| Compound | System | Method | Remark | Result |
|---|---|---|---|---|
| amorphous SiO2 with 4.1 OH per nm² | tris(cyclopentadienyl)lanthanum adsorbed on a full inhibitor layer of (dimethylamino)trimethylsilane (bound by SiMe3(NMe2) + H* → SiC3H9* + C2H7N; 2.8 per nm²), less one molecule per cell,, 1.45 nm² cell | transition-state theory on HSE06-D3(BJ)//r²SCAN+rVV10 | not checked against measurements; one patch of a glass that a learned potential made; the slab has a lower form; with estimated vibrations | Arrhenius activation energy of molecular desorption (250 °C) 0.92 eV; log10 of the rate constant of molecular desorption in s⁻¹ (150 °C) 6.5; log10 of the rate constant of molecular desorption in s⁻¹ (250 °C) 8.7; log10 of the rate constant of molecular desorption in s⁻¹ (350 °C) 10.1 |
| clean TiN(100) surface | MoCl5 adsorbed on a full inhibitor layer of methanesulfonic acid (bound by MeSO3H → CH3SO3* + ½ H2; 5.6 per nm²), A = 1.78 nm² per cell | transition-state theory on r²SCAN+rVV10 | not checked against measurements; the adsorbed precursor is ionized, so this holds only at about one per cell; with estimated vibrations | Arrhenius activation energy of molecular desorption (400 °C) 0.92 eV; log10 of the prefactor of molecular desorption in s⁻¹ (400 °C) 16.8; log10 of the rate constant of molecular desorption in s⁻¹ (250 °C) 7.9; log10 of the rate constant of molecular desorption in s⁻¹ (400 °C) 9.9; log10 of the rate constant of molecular desorption in s⁻¹ (550 °C) 11.2 |
| amorphous HfO2 with 6.7 OH per nm² | HfCl4 adsorbed on a full inhibitor layer of FC6H4NH2 (bound by FC6H4NH2 + OH* → C6H5NF* + H2O; 3.3 per nm²), 1.19 nm² cell | transition-state theory on ωB97M-V//r²SCAN+rVV10 | not checked against measurements; it binds more strongly between the inhibitors; one patch of a glass that a learned potential made; rates may be too high at low temperature; with estimated vibrations | Arrhenius activation energy of molecular desorption (250 °C) 0.82 eV; log10 of the rate constant of molecular desorption in s⁻¹ (150 °C) 8.4; log10 of the rate constant of molecular desorption in s⁻¹ (250 °C) 10.3; log10 of the rate constant of molecular desorption in s⁻¹ (350 °C) 11.6 |
| clean W(110) | tetrakis(dimethylamido)hafnium adsorbed on a full inhibitor layer of aniline (bound by aniline → C6H6N* + ½ H2; 2.7 per nm²), A = 1.48 nm² per cell | transition-state theory on rev-vdW-DF2//r²SCAN+rVV10 | not checked against measurements; with estimated vibrations | Arrhenius activation energy of molecular desorption (250 °C) 0.71 eV; log10 of the rate constant of molecular desorption in s⁻¹ (150 °C) 10.6; log10 of the rate constant of molecular desorption in s⁻¹ (250 °C) 12.3 |